## wurtzite ZnO with Li on 25% of the cation sites and Al on 25% of the cation sites, stress-free, one quasi-random Zn24Li12Al12O48 cell, lowest unconstrained path found for polarization reversal in 48 formula units
r2SCAN+rVV10 results
volume per cation at the transition state: 22.09 Å3
c/a ratio at the transition state: 1.599
theoretical VBM–CBM gap (at the transition state): 1.6 eV

## antipolar orthorhombic (Pbca) ZrO2 with Sn on 6.25% of the cation sites, clamped to the polar phase's (001) plane at 0% biaxial strain, in its own lowest orientation, one quasi-random Zr30Sn2O64 cell
r2SCAN+rVV10 results
unit-cell volume per cation site: 33.55 Å3
mean in-plane stress (tensile positive): -0.2 GPa

## Mg- and Mo-codoped o-ZrO2 (Pca2₁), Mg at 3.12% and Mo at 3.12% of the cation sublattice, zero stress, single Zr30MgMoO64 SQS, lowest-energy unconstrained switching path found, 32 f.u. reversed
r2SCAN+rVV10 results
volume per cation at the transition state: 34.01 Å3
theoretical VBM–CBM gap (at the transition state): 2.7 eV

## polar orthorhombic (Pca21) HfO2 with Er on 6.25% of the cation sites and compensating vacancies on 1.56% of the O sites, (111)-oriented film at 0% epitaxial strain, biaxial, one Hf30Er2O63 special quasirandom structure, uniform switching through the t-phase
r2SCAN+rVV10 results
remark: 4f levels left out
volume per cation at the transition state: 33.37 Å3
theoretical VBM–CBM gap (at the transition state): 4.3 eV

## Fe-doped wurtzite GaN with Fe on 4.17% of cation sites, zero pressure, one Ga46Fe2N48 SQS
r2SCAN+rVV10 results
unit-cell volume per cation site: 22.65 Å3
c/a: 1.628
mean dimensionless internal parameter, u: 0.3767
total magnetization of the cell, spin only, initialized ferromagnetically: 10 Bohr magnetons

## tetragonal (P42/nmc) HfO2 with Y on 12.5% of the cation sites and compensating vacancies on 3.12% of the O sites, with the dopants filling adjacent cation planes in turn, normal to the polar phase's b axis, stress-free, Hf28Y4O62 cell
r2SCAN+rVV10 results
remark: the tetragonal cell is distorted, and is tetragonal only on average
unit-cell volume per cation site: 33.49 Å3

## wurtzite GaN with Zn on 8.33% of the cation sites and Zr on 8.33% of the cation sites, (0001) film at +2% biaxial strain, one quasi-random Ga40Zn4Zr4N48 cell, uniform polarization reversal through the layered hexagonal structure
r2SCAN+rVV10 results
volume per cation at the transition state: 22.71 Å3
c/a ratio at the transition state: 1.475
theoretical VBM–CBM gap (at the transition state): 1.8 eV

## polar orthorhombic (Pca21) HfO2 with Al on 12.5% of the cation sites and W on 6.25% of the cation sites, stress-free, one quasi-random Hf26Al4W2O64 cell, uniform polarization reversal with the polar and spacer layers swapping roles
r2SCAN+rVV10 results
volume per cation at the transition state: 33.77 Å3
theoretical VBM–CBM gap (at the transition state): 3.0 eV

## Mg-Zr co-doped wurtzite AlN with 16.7% Mg and 16.7% Zr on the cation sites, (0001) film under -2% biaxial strain, one quasirandom Al32Mg8Zr8N48 supercell, lowest of the unconstrained polarization-reversal paths found, 48 f.u. reversed
r2SCAN+rVV10 results
volume per cation at the transition state: 23.01 Å3
c/a ratio at the transition state: 1.656
theoretical VBM–CBM gap (at the transition state): 2.4 eV

## Na-In co-doped wurtzite ZnO with 16.7% Na and 16.7% In on the cation sites, unstressed, one Zn32Na8In8O48 SQS, uniform polarity inversion across the flat-layer hexagonal state
r2SCAN+rVV10 results
volume per cation at the transition state: 24.50 Å3
c/a ratio at the transition state: 1.320
theoretical VBM–CBM gap (at the transition state): 0.7 eV

## polar orthorhombic (Pca21) ZrO2 with Zn on 6.25% of the cation sites and W on 6.25% of the cation sites, stress-free, one quasi-random Zr28Zn2W2O64 cell, uniform polarization reversal with the polar and spacer layers swapping roles
r2SCAN+rVV10 results
remark: the band's highest image may be no saddle; another path to the same state is lower
volume per cation at the transition state: 36.23 Å3
theoretical VBM–CBM gap (at the transition state): 3.1 eV

## polar orthorhombic (Pca21) Hf0.5Zr0.5O2, (101) film at -2% biaxial strain, one quasi-random Hf16Zr16O64 cell, lowest unconstrained path found for polarization reversal in 32 formula units
r2SCAN+rVV10 results
volume per cation at the transition state: 33.65 Å3
theoretical VBM–CBM gap (at the transition state): 4.7 eV

## polar orthorhombic ZrO2 (Pca2₁) with N on 3.12% of anion sites, charge-compensated by vacancies on 1.56% of O sites, (111)-oriented film under +2% in-plane biaxial strain, Zr32O61N2 cell, homogeneous switching through the tetragonal structure
r2SCAN+rVV10 results
remark: the tetragonal structure is distorted
volume per cation at the transition state: 34.51 Å3
theoretical VBM–CBM gap (at the transition state): 3.8 eV

## non-polar orthorhombic (Pbcn) HfO2 with Mg on 6.25% of the cation sites and Nb on 12.5% of the cation sites, stress-free, one quasi-random Hf26Nb4Mg2O64 cell
r2SCAN+rVV10 results
unit-cell volume per cation site: 35.76 Å3

## aluminum and phosphorus co-doped o-HfO2 (Pbcn), dopant contents 3.12% Al and 3.12% P of cation sites, zero pressure, one Hf30AlPO64 SQS
r2SCAN+rVV10 results
unit-cell volume per cation site: 35.37 Å3

## Ca:HfO2 in the antipolar Pbca phase, 6.25 cation% Ca, with compensating V_O on 3.12% of O sites, epitaxially strained to the (111) plane of the polar phase at 0% biaxial strain, in its own lowest-energy orientation, single Hf30Ca2O62 SQS
r2SCAN+rVV10 results
unit-cell volume per cation site: 33.34 Å3
mean in-plane stress (tensile positive): 1.0 GPa

## polar orthorhombic (Pca21) HfO2 with Nd on 6.25% of the cation sites and compensating vacancies on 1.56% of the O sites, (001) film at 0% biaxial strain, one quasi-random Hf30Nd2O63 cell, lowest unconstrained path found for polarization reversal in 32 formula units
r2SCAN+rVV10 results
remark: 4f levels left out
volume per cation at the transition state: 34.07 Å3
theoretical VBM–CBM gap (at the transition state): 4.0 eV

## polar orthorhombic (Pca21) HfO2 with Pr on 6.25% of the cation sites and compensating vacancies on 1.56% of the O sites, stress-free, one quasi-random Hf30Pr2O63 cell, lowest unconstrained path found for polarization reversal in 32 formula units
r2SCAN+rVV10 results
remark: 4f levels left out
volume per cation at the transition state: 33.36 Å3
theoretical VBM–CBM gap (at the transition state): 4.0 eV

## zinc blende Al0.75Sc0.25N with C on 2.08% of the anion sites and O on 2.08% of the anion sites, zero pressure, one Al36Sc12CN46O SQS
r2SCAN+rVV10 results
unit-cell volume per cation site: 22.67 Å3